| Crystal | Symmetry | Theory | Distance to the next valence band [eV] |
|---|---|---|---|
| Sr2IF3 | C2/m | DFT-r2SCAN | 0.05 |